Calculated properties

compound, case, theory, remark, minimum adsorbate–surface O–Ru distance [Å], O–O bond length in the adsorbate [Å], O–H bond distance in the adsorbate [Å]
OOH on PF₃-precovered Ru(0001) (2.9 PF₃/nm²), surface cell area 1.02 nm², rev-vdW-DF2, an adsorbed state may be short-lived, 2.11, 1.56, 0.98